{"formula": "magnesium aluminum selenide (MgAl2Se4)", "sg": "R-3m, rhombohedral", "xc": "r2SCAN+rVV10 with HSE06 band edges", "p-type limit of EF − EV [eV]": 0.65, "n-type doping limit below the CBM [eV]": 0.44}
{"formula": "LiCuO", "sg": "I4/mmm", "xc": "r2SCAN with HSE06 band edges", "remark": "only lower bounds", "p-type limit of EF − EV [eV]": 0.08, "n-type doping limit below the CBM [eV]": 0.42}
{"formula": "AgAlO2", "sg": "Pna21", "xc": "r2SCAN with HSE06 band edges", "remark": "only lower bounds", "p-type limit of EF − EV [eV]": -0.23, "n-type doping limit below the CBM [eV]": 0.15}
{"formula": "half-Heusler NiSnZr", "xc": "r2SCAN with HSE06 band edges", "p-type limit of EF − EV [eV]": -0.43, "n-type doping limit below the CBM [eV]": -1.05}
{"formula": "OPYZn", "sg": "R-3m, rhombohedral", "xc": "r2SCAN with HSE06 band edges", "p-type limit of EF − EV [eV]": -0.68, "n-type doping limit below the CBM [eV]": 0.67}
{"formula": "BCa3O3Sb", "sg": "P6_3/mmc, hexagonal", "xc": "r2SCAN with HSE06 band edges", "remark": "only lower bounds", "p-type limit of EF − EV [eV]": -0.26, "n-type doping limit below the CBM [eV]": 0.60}
{"formula": "ordered CdGe0.5Si0.5As2", "sg": "I-4, tetragonal", "xc": "r2SCAN+rVV10 with HSE06 band edges", "p-type limit of EF − EV [eV]": -0.24, "n-type doping limit below the CBM [eV]": -0.16}
{"formula": "cesium lithium mercury telluride (CsLiHgTe2)", "sg": "I-4m2, tetragonal", "xc": "r2SCAN+rVV10 with HSE06 band edges", "p-type limit of EF − EV [eV]": -0.11, "n-type doping limit below the CBM [eV]": 0.27}
{"formula": "HgCd2S3", "sg": "Cc", "xc": "r2SCAN+rVV10 with HSE06 band edges", "p-type limit of EF − EV [eV]": 0.00, "n-type doping limit below the CBM [eV]": -0.53}
{"formula": "ZnTiF6", "sg": "R-3", "xc": "r2SCAN with HSE06 band edges", "remark": "only lower bounds", "p-type limit of EF − EV [eV]": 0.99}
{"formula": "ordered Ga0.125Al0.875N", "sg": "Cm, monoclinic", "xc": "r2SCAN with HSE06 band edges", "p-type limit of EF − EV [eV]": 0.27, "n-type doping limit below the CBM [eV]": 0.12}
{"formula": "3R-MoSe2", "xc": "r2SCAN+rVV10 with HSE06 band edges", "p-type limit of EF − EV [eV]": -1.38, "n-type doping limit below the CBM [eV]": -0.78}
{"formula": "AgNb3O8", "sg": "Ibam", "xc": "r2SCAN with HSE06 band edges", "p-type limit of EF − EV [eV]": 0.81, "n-type doping limit below the CBM [eV]": 1.26}
{"formula": "Mg3WO6", "sg": "R-3", "xc": "r2SCAN with HSE06 band edges", "remark": "only lower bounds", "p-type limit of EF − EV [eV]": 1.69, "n-type doping limit below the CBM [eV]": 0.29}
{"formula": "gallium oxide (GaO)", "sg": "P4_12_12, tetragonal", "xc": "r2SCAN with HSE06 band edges", "p-type limit of EF − EV [eV]": 0.84, "n-type doping limit below the CBM [eV]": 0.84}
{"formula": "As2Se3", "sg": "P-1, triclinic", "xc": "r2SCAN+rVV10 with HSE06 band edges", "p-type limit of EF − EV [eV]": -0.48}
{"formula": "delafossite CuLaO2", "sg": "R-3m, rhombohedral", "xc": "r2SCAN with HSE06 band edges", "p-type limit of EF − EV [eV]": 0.51, "n-type doping limit below the CBM [eV]": 1.16}
{"formula": "olivine-type GeMg2Se4", "xc": "r2SCAN with HSE06 band edges", "p-type limit of EF − EV [eV]": 0.14, "n-type doping limit below the CBM [eV]": 0.33}
{"formula": "Al2O7Si2", "sg": "C2/c, monoclinic", "xc": "r2SCAN with HSE06 band edges", "remark": "only lower bounds", "p-type limit of EF − EV [eV]": 1.20, "n-type doping limit below the CBM [eV]": 1.59}
{"formula": "As4CdIn4Se", "sg": "R3m, rhombohedral", "xc": "r2SCAN+rVV10 with HSE06 band edges", "p-type limit of EF − EV [eV]": 0.14, "n-type doping limit below the CBM [eV]": -0.61}
{"formula": "barium oxide (BaO2)", "sg": "C2/c, monoclinic", "xc": "r2SCAN with HSE06 band edges", "remark": "only lower bounds", "p-type limit of EF − EV [eV]": 0.10}
{"formula": "AsGeSe", "sg": "Pnna, orthorhombic", "xc": "r2SCAN+rVV10 with HSE06 band edges", "p-type limit of EF − EV [eV]": 0.41}
{"formula": "yttrium scandium oxide (Y3ScO6)", "sg": "R-3, rhombohedral", "xc": "r2SCAN with HSE06 band edges", "p-type limit of EF − EV [eV]": 0.77}
{"formula": "silver cadmium gallium selenide (AgCd2GaSe4)", "sg": "I-42m, tetragonal", "xc": "r2SCAN+rVV10 with HSE06 band edges", "p-type limit of EF − EV [eV]": 0.45, "n-type doping limit below the CBM [eV]": 0.13}
{"formula": "paracostibite (CoSSb)", "xc": "r2SCAN with HSE06 band edges", "p-type limit of EF − EV [eV]": -0.34, "n-type doping limit below the CBM [eV]": -0.38}
{"formula": "CdZn4Se5", "sg": "R3m", "xc": "r2SCAN with HSE06 band edges", "remark": "only lower bounds", "p-type limit of EF − EV [eV]": -0.36, "n-type doping limit below the CBM [eV]": -0.19}
{"formula": "ordered GaSb0.75As0.25", "sg": "I-42m, tetragonal", "xc": "r2SCAN+rVV10 with HSE06 band edges", "p-type limit of EF − EV [eV]": -0.86, "n-type doping limit below the CBM [eV]": -0.28}
{"formula": "gold aluminum selenide (AuAlSe2)", "sg": "Ibam, orthorhombic", "xc": "r2SCAN+rVV10 with HSE06 band edges", "p-type limit of EF − EV [eV]": -1.08, "n-type doping limit below the CBM [eV]": 1.30}
{"formula": "rubidium thallium iodide (Rb3Tl2I5)", "sg": "C2/m, monoclinic", "xc": "r2SCAN+rVV10 with HSE06 band edges", "remark": "only lower bounds", "p-type limit of EF − EV [eV]": 0.20, "n-type doping limit below the CBM [eV]": 1.07}
{"formula": "ordered Hf0.25Zr0.75O2", "sg": "I-42m, tetragonal", "xc": "r2SCAN with HSE06 band edges", "p-type limit of EF − EV [eV]": 1.91}
{"formula": "dmitryivanovite (Al2CaO4)", "xc": "r2SCAN with HSE06 band edges", "remark": "only lower bounds", "p-type limit of EF − EV [eV]": 1.59, "n-type doping limit below the CBM [eV]": -0.14}
{"formula": "ordered Ba0.25Sr0.75O", "sg": "Cmmm, orthorhombic", "xc": "r2SCAN with HSE06 band edges", "remark": "only lower bounds", "p-type limit of EF − EV [eV]": 0.30, "n-type doping limit below the CBM [eV]": -0.19}